amorphous InGaZnO4 of low density (5.24 g/cm³), O atom (bonded to 2 In and 1 Zn; 3.06 Å from the defect) at interstitial H (charge -1; as H on metal; nearest metals Ga at 1.6 Å, In at 2.7 Å, Ga at 2.7 Å, Ga at 2.9 Å and Zn at 2.9 Å) | r²SCAN (remark: such values missed their lab check; a learned potential made the glass; usually not the lowest form at this charge) | ¹⁷O quadrupole coupling C_Q (eQV_zz/h): 4.31 MHz | η (EFG): 0.62